At the r2SCAN level, m-lithium zirconium oxide shows a cell volume per atom of 10.1 Å³/atom.
At the r2SCAN level, Sr3Cu4Zn4 in Immm shows a cell volume per atom of 20.4 Å³/atom.
According to r2SCAN+rVV10, PbYCuS3 in Pnma has a cell volume per atom of 21.4 Å³/atom.
At the r2SCAN+rVV10 level, Ag6MgS4 in P42/nmc shows a cell volume per atom of 20.6 Å³/atom.